According to r2SCAN, Mg2VPd8 (C2/m) has a number of electrons in occupied 3d states per V atom of 3.6, a centre of gravity of the occupied V 3d states with respect to the Fermi energy of -1.88 eV, a number of electrons in occupied 4d states per Pd atom of 9.4 and a centre of gravity of the occupied Pd 4d states with respect to the Fermi energy of -2.77 eV.

At the r2SCAN level, Ti2S (titanium sulfide) (#58) shows a number of electrons in occupied 3d states per Ti atom of 3.1, a centre of gravity of the occupied Ti 3d states with respect to the Fermi energy of -1.80 eV, a number of electrons in occupied 3p states per S atom of 4.5 and a centre of gravity of the occupied S 3p states with respect to the Fermi energy of -6.09 eV.

At the r2SCAN level, Ni4Y2GeAs3 (#115) shows a number of electrons in occupied 4p states per Ge atom of 2.9, a centre of gravity of the occupied Ge 4p states with respect to the Fermi energy of -4.11 eV, a number of electrons in occupied 4s states per As atom of 1.6, a centre of gravity of the occupied As 4s states with respect to the Fermi energy of -12.20 eV, a number of electrons in occupied 4p states per As atom of 3.8 and a centre of gravity of the occupied As 4p states with respect to the Fermi energy of -4.57 eV.

According to r2SCAN+U, cobalt(II) arsenate hydroxide (#58) has a number of electrons in occupied 4p states per As atom of 1.2, an occupied As 4p band center relative to the valence band maximum of -6.02 eV, a number of electrons in occupied 2p states per O atom of 5.1 and an occupied O 2p band center relative to the valence band maximum of -3.92 eV.

According to r2SCAN, La2Co3Ru (Cm) has a number of electrons in occupied 5d states per La atom of 2.6, a centre of gravity of the occupied La 5d states with respect to the Fermi energy of -2.48 eV, a number of electrons in occupied 4f states per La atom of 0.2, a centre of gravity of the occupied La 4f states with respect to the Fermi energy of -1.72 eV, a number of electrons in occupied 3d states per Co atom of 7.7 and a centre of gravity of the occupied Co 3d states with respect to the Fermi energy of -2.28 eV.

At the r2SCAN level, Sm3Ru2Ge4 (samarium ruthenium germanide) (#12) shows a number of electrons in occupied 4p states per Ge atom of 2.8 and a centre of gravity of the occupied Ge 4p states with respect to the Fermi energy of -2.91 eV.

According to r2SCAN, the Ca-Zn-In compound Ca3Zn2In (#123) has a number of electrons in occupied 3d states per Zn atom of 10, a centre of gravity of the occupied Zn 3d states with respect to the Fermi energy of -7.20 eV, a number of electrons in occupied 5s states per In atom of 1.6, a centre of gravity of the occupied In 5s states with respect to the Fermi energy of -5.17 eV, a number of electrons in occupied 5p states per In atom of 2.9 and a centre of gravity of the occupied In 5p states with respect to the Fermi energy of -1.48 eV.

At the r2SCAN level, Sc3SeS2 (#71) shows a number of electrons in occupied 3d states per Sc atom of 2.0, a centre of gravity of the occupied Sc 3d states with respect to the Fermi energy of -3.50 eV, a number of electrons in occupied 4p states per Se atom of 4.8, a centre of gravity of the occupied Se 4p states with respect to the Fermi energy of -5.19 eV, a number of electrons in occupied 3p states per S atom of 4.8 and a centre of gravity of the occupied S 3p states with respect to the Fermi energy of -5.73 eV.

At the r2SCAN+U level, MnTiO4 (manganese titanium oxide) (#119) shows a number of electrons in occupied 3d states per Mn atom of 4.7, an occupied Mn 3d band center relative to the valence band maximum of -3.91 eV, a number of electrons in occupied 3d states per Ti atom of 1.9, an occupied Ti 3d band center relative to the valence band maximum of -3.42 eV, a number of electrons in occupied 2p states per O atom of 4.9 and an occupied O 2p band center relative to the valence band maximum of -2.66 eV.

At the r2SCAN level, the Mg-Co-Rh compound Mg2CoRh9 (#123) shows a number of electrons in occupied 3d states per Co atom of 7.6, a centre of gravity of the occupied Co 3d states with respect to the Fermi energy of -2.95 eV, a number of electrons in occupied 4d states per Rh atom of 8.3 and a centre of gravity of the occupied Rh 4d states with respect to the Fermi energy of -2.63 eV.

According to r2SCAN+U, Ba2Co2AlF11 (barium cobalt aluminum fluoride) (#145) has a number of electrons in occupied 5p states per Ba atom of 6.0, an occupied Ba 5p band center relative to the valence band maximum of -10.56 eV, a number of electrons in occupied 3d states per Co atom of 7.1, an occupied Co 3d band center relative to the valence band maximum of -2.29 eV, a number of electrons in occupied 3p states per Al atom of 0.5 and an occupied Al 3p band center relative to the valence band maximum of -5.39 eV.

According to r2SCAN+U, ThPuO4 (thorium plutonium oxide) (#166) has a number of electrons in occupied 6d states per Th atom of 1.3, an occupied Th 6d band center relative to the valence band maximum of -3.42 eV, a number of electrons in occupied 5f states per Th atom of 0.6, an occupied Th 5f band center relative to the valence band maximum of -2.09 eV, a number of electrons in occupied 6d states per Pu atom of 1.3 and an occupied Pu 6d band center relative to the valence band maximum of -3.30 eV.

According to r2SCAN, Fe4Si (iron silicide) (#87) has a number of electrons in occupied 3d states per Fe atom of 6.8, a centre of gravity of the occupied Fe 3d states with respect to the Fermi energy of -2.76 eV, a number of electrons in occupied 3p states per Si atom of 3.3 and a centre of gravity of the occupied Si 3p states with respect to the Fermi energy of -4.75 eV.

At the r2SCAN level, ScCo6Ge4 (P-6m2) shows a number of electrons in occupied 4p states per Ge atom of 3.1 and a centre of gravity of the occupied Ge 4p states with respect to the Fermi energy of -4.00 eV.

At the r2SCAN level, lutetium metaphosphate (#9) shows a number of electrons in occupied 5d states per Lu atom of 1.1, an occupied Lu 5d band center relative to the valence band maximum of -3.42 eV, a number of electrons in occupied 4f states per Lu atom of 14, an occupied Lu 4f band center relative to the valence band maximum of -1.11 eV, a number of electrons in occupied 3p states per P atom of 1.1 and an occupied P 3p band center relative to the valence band maximum of -5.70 eV.

According to r2SCAN, Ta2V4Ge3N3 (C2/c) has a number of electrons in occupied 5d states per Ta atom of 3.7, a centre of gravity of the occupied Ta 5d states with respect to the Fermi energy of -3.99 eV, a number of electrons in occupied 3d states per V atom of 3.8, a centre of gravity of the occupied V 3d states with respect to the Fermi energy of -2.64 eV, a number of electrons in occupied 4s states per Ge atom of 1.4 and a centre of gravity of the occupied Ge 4s states with respect to the Fermi energy of -9.47 eV.

At the r2SCAN level, MoCrB (Pmma) shows a number of electrons in occupied 4d states per Mo atom of 5.1, a centre of gravity of the occupied Mo 4d states with respect to the Fermi energy of -3.44 eV, a number of electrons in occupied 3d states per Cr atom of 5.1, a centre of gravity of the occupied Cr 3d states with respect to the Fermi energy of -2.34 eV, a number of electrons in occupied 2p states per B atom of 2.5 and a centre of gravity of the occupied B 2p states with respect to the Fermi energy of -4.29 eV.

At the r2SCAN level, the Sc-Hf-Rh-Ir compound ScHfRhIr (#216) shows a number of electrons in occupied 5d states per Ir atom of 8.0 and a centre of gravity of the occupied Ir 5d states with respect to the Fermi energy of -3.57 eV.

At the r2SCAN level, Pt5Zn2Ge (Pbam) shows a number of electrons in occupied 4p states per Ge atom of 3.0 and a centre of gravity of the occupied Ge 4p states with respect to the Fermi energy of -5.16 eV.

According to r2SCAN+rVV10, La4P2TeS (#10) has a number of electrons in occupied 5d states per La atom of 2.0, a number of electrons in occupied 4f states per La atom of 0.2, a centre of gravity of the occupied La 4f states with respect to the Fermi energy of -2.34 eV, a number of electrons in occupied 3p states per P atom of 3.8, a centre of gravity of the occupied P 3p states with respect to the Fermi energy of -2.57 eV and a number of electrons in occupied 5s states per Te atom of 1.5.

At the r2SCAN level, the Sc-Ta-Ni-Al compound ScTaNi4Al2 (#123) shows a number of electrons in occupied 3p states per Al atom of 2.7 and a centre of gravity of the occupied Al 3p states with respect to the Fermi energy of -3.47 eV.

At the r2SCAN+U+rVV10 level, VRb2Cl4F2 (#12) shows a number of electrons in occupied 4p states per Rb atom of 6.0, an occupied Rb 4p band center relative to the valence band maximum of -8.57 eV, a number of electrons in occupied 3d states per V atom of 3.0, an occupied V 3d band center relative to the valence band maximum of -2.93 eV, a number of electrons in occupied 3p states per Cl atom of 5.5 and an occupied Cl 3p band center relative to the valence band maximum of -1.49 eV.

At the r2SCAN+U level, Ca2FeGaO5 (calcium iron gallium oxide) (#62) shows a number of electrons in occupied 3d states per Fe atom of 5.7, an occupied Fe 3d band center relative to the valence band maximum of -5.90 eV, a number of electrons in occupied 4s states per Ga atom of 0.5, an occupied Ga 4s band center relative to the valence band maximum of -6.62 eV, a number of electrons in occupied 4p states per Ga atom of 0.8 and an occupied Ga 4p band center relative to the valence band maximum of -4.31 eV.

According to r2SCAN, Cs3PdH7 (cesium palladium hydride) (#127) has a number of electrons in occupied 5p states per Cs atom of 6.0, an occupied Cs 5p band center relative to the valence band maximum of -8.54 eV, a number of electrons in occupied 4d states per Pd atom of 9.0, an occupied Pd 4d band center relative to the valence band maximum of -3.66 eV, a number of electrons in occupied 1s states per H atom of 1.3 and an occupied H 1s band center relative to the valence band maximum of -2.53 eV.

According to r2SCAN, NdPtSb (neodymium platinum antimonide) (#186) has a number of electrons in occupied 5d states per Nd atom of 2.1, a centre of gravity of the occupied Nd 5d states with respect to the Fermi energy of -3.00 eV, a number of electrons in occupied 5d states per Pt atom of 9.1, a centre of gravity of the occupied Pt 5d states with respect to the Fermi energy of -3.61 eV, a number of electrons in occupied 5s states per Sb atom of 1.5 and a centre of gravity of the occupied Sb 5s states with respect to the Fermi energy of -10.39 eV.

At the r2SCAN level, Y2NiGe6 (yttrium nickel germanide) (#65) shows a number of electrons in occupied 4p states per Ge atom of 2.7 and a centre of gravity of the occupied Ge 4p states with respect to the Fermi energy of -3.33 eV.

At the r2SCAN level, TmAl3C3 (thulium aluminum carbide) (#194) shows a number of electrons in occupied 5d states per Tm atom of 2.0, a number of electrons in occupied 3p states per Al atom of 1.5, a number of electrons in occupied 2p states per C atom of 3.8 and an occupied C 2p band center relative to the valence band maximum of -3.01 eV.

At the r2SCAN level, the Sc-Ir-Ga compound ScIr6Ga5 (#71) shows a number of electrons in occupied 4p states per Ga atom of 2.2 and a centre of gravity of the occupied Ga 4p states with respect to the Fermi energy of -5.45 eV.

According to r2SCAN, lead zirconium oxide (#8) has a number of electrons in occupied 6s states per Pb atom of 1.8, an occupied Pb 6s band center relative to the valence band maximum of -5.57 eV, a number of electrons in occupied 6p states per Pb atom of 0.9, an occupied Pb 6p band center relative to the valence band maximum of -2.87 eV, a number of electrons in occupied 4d states per Zr atom of 1.8 and an occupied Zr 4d band center relative to the valence band maximum of -3.26 eV.

According to r2SCAN, Sr2PdAgIn4 (Amm2) has a number of electrons in occupied 4d states per Pd atom of 9.4, a centre of gravity of the occupied Pd 4d states with respect to the Fermi energy of -3.06 eV, a number of electrons in occupied 4d states per Ag atom of 9.8, a centre of gravity of the occupied Ag 4d states with respect to the Fermi energy of -5.38 eV, a number of electrons in occupied 5s states per In atom of 1.3 and a centre of gravity of the occupied In 5s states with respect to the Fermi energy of -5.50 eV.

At the r2SCAN level, the Zr-Ga-Al compound ZrGaAl (#62) shows a number of electrons in occupied 3p states per Al atom of 2.1 and a centre of gravity of the occupied Al 3p states with respect to the Fermi energy of -3.86 eV.

According to r2SCAN, the La-Pd-Cu compound La2Pd2Cu (#12) has a number of electrons in occupied 5d states per La atom of 2.1, a centre of gravity of the occupied La 5d states with respect to the Fermi energy of -2.24 eV, a number of electrons in occupied 4f states per La atom of 0.2, a centre of gravity of the occupied La 4f states with respect to the Fermi energy of -2.21 eV, a number of electrons in occupied 4d states per Pd atom of 9.3 and a centre of gravity of the occupied Pd 4d states with respect to the Fermi energy of -3.23 eV.